Computed values

According to RPBE on r²SCAN geometries, V_{Ti}-mediated Na_{Ti} diffusion in Ti2CN (space group #141) (an ordered alloy) (remark: not checked against measurements; activation energies built on it missed their lab check) has a migration barrier in all three dimensions of 3.89 eV and a peak energy of the highest impurity–vacancy exchange step, measured from the most strongly bound impurity–vacancy pair of 2.86 eV.

According to DFT (r2SCAN), Li migration by the interstitial mechanism in ZrB2 (space group P6/mmm) (remark: not checked against measurements) has a barrier to migration parallel to the (001) plane of 1.02 eV and a migration barrier in all three dimensions of 1.92 eV.